r2SCAN+rVV10 run on freestanding ZrO2 membrane with (101) faces and 8 cation layers, derived from the polar oIII polymorph (Pca2_1), polar axis c, with 1 × (F⁻ added on the positive face and O replaced by F on the negative face) per 37 Å² cell (remark: not checked against measurements) finished: cation-plane spacing d(7–8), numbered inwards from the face at the positive end of the polarisation = 1.657 Å
r2SCAN+rVV10 run on freestanding Hf0.5Zr0.5O2 membrane with (101) faces and 8 cation layers, derived from the polar oIII polymorph (Pca2_1), polar axis c, Hf and Zr in alternate planes, with 2 × (F⁻ added on the positive face and O replaced by F on the negative face) per 37 Å² cell (remark: not checked against measurements; it may have no barrier to the lower form; only metastable) finished: cation-plane spacing d(7–8), numbered inwards from the face at the positive end of the polarisation = 1.596 Å
r2SCAN+rVV10 run on a free-standing (011) film of 12 cation layers cut from polar orthorhombic (Pca21) HfO2, polar axis c, 1×2 cell, with 1 × (O²⁻ added on the positive face and O²⁻ taken off on the negative face) per 74 Å² cell (remark: not checked against measurements) finished: cation-plane spacing d(7–8), numbered inwards from the face at the positive end of the polarisation = 1.769 Å, cation-plane spacing d(8–9), numbered inwards from the face at the positive end of the polarisation = 1.790 Å, cation-plane spacing d(9–10), numbered inwards from the face at the positive end of the polarisation = 1.755 Å, cation-plane spacing d(10–11), numbered inwards from the face at the positive end of the polarisation = 1.865 Å, cation-plane spacing d(11–12), numbered inwards from the face at the positive end of the polarisation = 1.605 Å